Q: What does r2SCAN+rVV10 give for CuZrI6 in C2?
A: The formation energy is -0.69 eV per atom.

Task: estimate the DFT (r2SCAN) result for Y2Co3Ga4 in Fmmm.
Answer: states at the Fermi level per eV per atom of its element (Y 4d) 0.49, states at the Fermi level per eV per atom of its element (Co 3d) 0.65, states at the Fermi level per eV per atom of its element (Ga 4s) 0.055 and states at the Fermi level per eV per atom of its element (Ga 4p) 0.29